Gd1 La1 O2 Te1 (space group P3m1) by GGA-PBE -> E_form -2.89 eV atom⁻¹